{"formula": "tin nickel fluoride Sn₂NiF₆", "sg": "P-3", "case": "ultrathin sheet, layer count 2", "xc": "LDA+U", "mean electron mass [m_e]": 1.73}
{"formula": "HfZn₂SiO₆", "sg": "R3", "xc": "hybrid DFT (HSE06)", "mean electron mass [m_e]": 0.37}